DFT results

Within PBE, tetragonal FeGa2Te4 in P-42m (+1% isotropic strain within the (001) plane) is found to have an atomic volume of 31.4 Å3/atom.
monoclinic AlB2N3 in C2/m (at 0.5 GPa) was studied in rev-vdW-DF2, where its atomic volume equals 10.2 Å3/atom.